tetragonal Zr4GeP(100) surface in P4/mcc, #124, terminated by half a plane of P, with Zr beneath
functional: DFT-r2SCAN
direction-averaged surface stress (tensile positive): 1.0 N/m

orthorhombic Ba2BiSb2(011) surface in Immm, #71, Sb-terminated, with Ba beneath
functional: r2SCAN+rVV10
direction-averaged surface stress (tensile positive): 0.6 N/m

hexagonal ZrFe6Ge6(10-11) surface in P6/mmm, #191, terminated by 2 Ge, with 3 Fe beneath
functional: DFT-r2SCAN
direction-averaged surface stress (tensile positive): 2.1 N/m

hexagonal CaGaGe(0001) surface in P6_3/mmc, #194, terminated by half a plane of Ca, with Ge beneath
functional: DFT-r2SCAN
direction-averaged surface stress (tensile positive): -0.5 N/m

tetragonal KSb4F13(100) surface in I-4, #82, F-terminated, with F, Sb and F beneath
functional: DFT-r2SCAN
direction-averaged surface stress (tensile positive): 0.0 N/m

BaAg6F12 in R-3m, (01-12) surface, ending in 2 F (out of AgF2) over Ag (out of AgF2) and 2 F
functional: DFT-r2SCAN
direction-averaged surface stress (tensile positive): 0.4 N/m

Rh3Te4 in C2/m, (100) surface, ending in half a plane of Rh over Te
functional: DFT-r2SCAN
direction-averaged surface stress (tensile positive): 0.9 N/m

CrB-type CaSi(110) surface, Ca-terminated, with Si beneath
functional: DFT-r2SCAN
direction-averaged surface stress (tensile positive): 0.9 N/m